Simulation summary

When Hf4N2AsS [P-6m2] is calculated with MS-PBEl, the reflectance at 589 nm is 55.99 %, the 589 nm refractive index is 3.293, the extinction coefficient at 589 nm is 3.392, the 193 nm refractive index is 2.006 and the extinction coefficient at 193 nm is 1.579.
When Au2RuO2F4 [C2/m] is calculated with PBEsol (remark: doubtful), the reflectance at 589 nm is 40.88 %, the 589 nm refractive index is 1.408 and the extinction coefficient at 589 nm is 1.931.
We ran TPSSh on strontium peroxide (SrO2) [Pnma] ((001) biaxial strain, ε = -1.6%) and found that its reflectance at 589 nm is 6.601 %, its 589 nm refractive index is 1.692, its extinction coefficient at 589 nm is 0.000, its 193 nm refractive index is 1.841 and its extinction coefficient at 193 nm is 0.154.
We ran TPSS on SnSc3N2 [P6_3/mmc] (at p = 6 GPa) and found that its reflectance at 589 nm is 53.87 %, its 589 nm refractive index is 2.708, its 193 nm refractive index is 1.678 and its extinction coefficient at 193 nm is 1.892.
We ran PBEsol on Mo3V [Fm-3m] (at p = 2.5 GPa) and found that its reflectance at 589 nm is 57.34 %, its 589 nm refractive index is 3.627, its extinction coefficient at 589 nm is 3.549, its 193 nm refractive index is 0.762 and its extinction coefficient at 193 nm is 2.855.
When molybdenum trisulphide (MoS3) [Imma] is calculated with PBEsol, the reflectance at 589 nm is 41.91 %, the 589 nm refractive index is 2.288, the extinction coefficient at 589 nm is 2.223, the 193 nm refractive index is 1.846 and the extinction coefficient at 193 nm is 1.498.
When PtNb [Pm-3m] is calculated with WC, the reflectance at 589 nm is 68.27 %, the 589 nm refractive index is 1.186, the extinction coefficient at 589 nm is 3.189, the 193 nm refractive index is 1.484 and the extinction coefficient at 193 nm is 2.424.
When Li3CeSb2 [P-3m1] (+3.6% shear strain between [11-20] and [1-100]) is calculated with PBEsol, the reflectance at 589 nm is 44.28 %, the 589 nm refractive index is 3.550, the extinction coefficient at 589 nm is 2.187, the 193 nm refractive index is 0.908 and the extinction coefficient at 193 nm is 2.253.